DFT results

At the r²SCAN+rVV10 level, La2CuTe4 [P21/m] shows a ratio of the highest to the middle plasma frequency of 17.7.

At the r²SCAN+rVV10 level, chalcopyrite-type ZnGeP2 shows a static permittivity of 12. Experimentally, ZnGeP2 (I-42d) has a static permittivity of 11.48 (chalcopyrite).

At the PET-MAD, by classical dynamics at 300 K level, CdCl2 [Pnnm] (temperature: 800) shows a linear thermal expansion at 300 K in dynamics under a universal potential of 28.7 10⁻⁶/K.

According to HSE06, HgW2PS3 [P-6m2] has a calculated least direct gap of 1.31 eV, a density of 6.20 g/cm³ and an energy above competing phases of 35 meV/atom.

At the PBEsol level, ordered Mg0.5Cd0.5Pd [P4/mmm] shows a phonon-limited resistivity at 300 K of 4 μΩ cm.

At the r²SCAN+rVV10 level, YPtZn [Pnma] shows a density of 10.11 g/cm³, an energy above competing phases of -68 meV/atom, a cohesive energy of 5.07 eV/atom and a states at Fermi level of 0.48 per eV per atom.

According to r2SCAN, BaPtAs [P63/mmc] has a net moment of 0.0 μB/atom.

According to PBE, ScCuSn [P63mc] has a net moment of 0.0 μB/atom.

At the r2SCAN level, thenardite (Na2SO4) shows a share of the lattice thermal conductivity that is tunnelling between modes at 300 K by the Boltzmann equation in r2SCAN of 25 %, a ratio of the lattice thermal conductivity in r2SCAN at 300 K in the best direction to that in the worst of 1.3, a lattice thermal conductivity in r2SCAN at 300 K in the worst direction of 1.59 W/(m K), a mean width of the phonons, as a share of their frequency, in r2SCAN at 300 K of 5.0 %, a lattice thermal conductivity in its best direction at 300 K by the Boltzmann equation in r2SCAN of 2.14 W/(m K) and a free path beyond which half of the heat is carried at 300 K by the Boltzmann equation in r2SCAN of 6.7 nm.

According to PBE, from the optical spectrum, Y3Si2 [P4/mbm] (wavelength: 633, thickness: 10) has a plasma energy of the free electrons of 2.58 eV.

According to r2SCAN, CaRuN [P42/mmc] (remark: the magnetic order is undecided) has a largest atomic moment of 0.09 μB, a magnetisation of 0.03 T, a size of the spin polarisation at Fermi level of 0.0 % and a lead of parallel spins over the best other order of 0.0 meV per magnetic atom.

According to r2SCAN, RbSc(SeO3)2 [P63mc] (remark: without LO-TO splitting) has a top optical phonon of 920 cm-1.